Simulation summary

With r2SCAN meta-GGA, we obtain for the (010) facet of Pd3Te2 (palladium telluride) (No. 72) (21.9 Å thick) a work function of 4.7 eV.